DFT results

CdPt3O6 (Cmmm) by DFT-r2SCAN => net magnetic moment μ 0.00 μB per atom
lanthanum antimonide (P4/mmm) by r²SCAN+rVV10 => net magnetic moment μ 0.00 μB per atom
Sr4Fe4O11 (P4/mmm) by r²SCAN+U => net magnetic moment μ 0.00 μB per atom
Sr2MnMoO5 (Ima2) by r²SCAN+U => net magnetic moment μ 0.00 μB per atom
cesium cobalt sulfide CsCo4S4 (Cmmm) by DFT-r2SCAN => net magnetic moment μ 0.56 μB per atom
intermetallic Mn2RhIr (P4/mmm) by DFT-PBE => net magnetic moment μ 0.00 μB per atom
Zr2CI2 (P-3m1) by r²SCAN+rVV10 => net magnetic moment μ 0.00 μB per atom
titanium nickel germanide TiNiGe (P63/mmc) by DFT-r2SCAN => net magnetic moment μ 0.24 μB per atom